{"compound": "gallium arsenide", "system": "-4.5% [111] uniaxial strain", "method": "DFT-PBE", "lowest zone-centre optic mode frequency (negative when imaginary) [1/cm]": 254.9}
{"compound": "Ge4Si", "space_group": "No. 74", "system": "-2.25% equibiaxial strain in (010), other strain components zero", "method": "DFT-PBEsol", "strain energy [meV per atom]": 13.94, "average in-plane stress (tensile positive) [GPa]": -4.621}
{"compound": "In2AlGaO6", "space_group": "No. 8", "system": "-4.5% equibiaxial strain in (100), other strain components zero", "method": "HSE06@PBE", "calculated Eg [eV]": 4.30}
{"compound": "Na6S5O", "space_group": "No. 157", "system": "(0001) biaxial strain, ε = -0.5%", "method": "DFT-PBEsol", "a-axis length [Å]": 7.393, "unit cell dimension c [Å]": 5.217, "mass density [g/cm3]": 2.113, "average distance from each atom to its closest neighbor [Å]": 2.263, "d_min(O–first shell) [Å]": 1.714, "longest center-to-vertex distance in the O coordination polyhedron [Å]": 1.714}
{"compound": "AuCuIn4", "space_group": "No. 97", "method": "DFT-PBEsol", "cell volume per atom [Å³/atom]": 20.4}
{"compound": "SrInBi", "space_group": "P63/mmc", "method": "PBE+D3(BJ)", "average DOS within approximately ±0.2 eV of the Fermi level [states/eV per atom]": 0.488}
{"compound": "wurtzite zinc sulfide", "space_group": "No. 186", "method": "r²SCAN+D3(BJ)", "remark": "doubtful: it includes the strain energy of another functional's geometry", "ΔEf [eV atom⁻¹]": -1.03, "expt.": "ZnS (phase not stated): formation enthalpy -202.9 kJ/mol (298 K)"}
{"compound": "NbMo", "space_group": "Cmmm", "method": "DFT (LDA)", "lowest zone-centre optic mode frequency (negative when imaginary) [1/cm]": 197.1}